crystal & space group & theory & result \\
\hline
Fr2CuMnCl6 (francium copper manganese chloride) & I4/mmm, tetragonal & HSE & calculated direct gap E_g^dir 1.90 eV; calculated band gap including spin-orbit coupling 1.80 eV \\
Ca2PN3 & Cmce & GW (G0W0@r2SCAN) & calculated direct gap E_g^dir 4.63 eV; Z(VBM) 0.78; quasiparticle residue at the bottom of the conduction band 0.82 \\